Calculated properties

| crystal | symmetry | system | method | remark | principal ²⁹Si hyperfine value (smallest in size) [MHz] | principal ²⁹Si hyperfine value (middle in size) [MHz] | principal ²⁹Si hyperfine value (largest in size) [MHz] |
|---|---|---|---|---|---|---|---|
| 4H-SiC | P63mc | Cl on C's site next to vanadium (V, which isn't a vacancy) on Si's site, 4H polytype, charge -1, spin 3/2, on the hexagonal site of C and the hexagonal site of Si, about Cs symmetry, nucleus: Si with 4 C at 1.84 to 1.91 Å, 2.78 Å from the atom with the most spin | HSE06 | the isotropic part lacks core polarization | -7.86 | -9.66 | -10.5 |
| diamond cubic Si | Fd-3m | Zn on Si's site next to interstitial Li, charge 0, spin 1/2, about C1 symmetry, nucleus: Si with 4 Si at 2.36 to 2.37 Å, 3.82 Å from the atom with the most spin | HSE06 | probably depends on the cell's size; the isotropic part lacks core polarization | -5.36 | -5.87 | -20.4 |